With r2SCAN meta-GGA, we obtain for HgAg$_{2}$GeSeS$_{3}$ in No. 8 a theoretical energy band gap of 0.41 eV. Calculations on MnNi$_{3}$O$_{4}$ in No. 139 (gap: HSE06, wavelength: 589, thickness: 500) with r²SCAN+U with independent particles and HSE06's gap, at long wavelengths yield an independent-particle refractive index in the long-wavelength limit of 2.18 and an IPA birefringence Δn(0) in the static limit of 0.055. With r2SCAN meta-GGA, we obtain for Al$_{2}$CoMn in No. 166 a density of 5.63 g/cm3, an energy above the convex hull of competing phases of 59 meV atom⁻¹, an atomization energy per atom of 4.16 eV/atom and a D(E$_{F}$) of 0.29 per eV per atom. With r²SCAN+rVV10, we obtain for ScSrC$_{3}$(001) surface in No. 12 a surface energy of 0.29 J/m2. Calculations on Sc3Hf2In3 in P63/mcm with r2SCAN meta-GGA yield a theoretical energy band gap of 0.00 eV. With r²SCAN+U, we obtain for La19Ni11O40 in P1 a density of 6.88 g/cm3 and an energy above the convex hull of competing phases of 31 meV atom⁻¹. Calculations on Ti$_{3}$Pb$_{2}$O$_{8}$ in No. 12 with an optimally tuned hybrid with spin-orbit coupling yield a theoretical energy band gap of 2.91 eV. Calculations on SrPdSn2O6 in Cmmm with r²SCAN+rVV10 yield an elastic shear modulus of 76 GPa and a tensile modulus of 199 GPa.